An O atom (bonded to 1 In, 1 Ga and 1 Zn; 2.58 Å from the defect) at interstitial H (charge -1; as a hydroxyl; nearest metals Ga at 2.2 Å, Ga at 2.3 Å, Ga at 2.6 Å, Zn at 2.7 Å and Ga at 2.8 Å) in a-InGaZnO4 cooled at a rate of 270 × 10¹² K/s was studied in HSE06 on r²SCAN geometries (remark: such values missed their lab check; a learned potential made the glass; metals trap two of the electrons, and in HSE06 such forms are almost never as stable as charge +1; includes a lasting rearrangement of the glass), where its quadrupole coupling C_Q of ¹⁷O equals 4.43 MHz.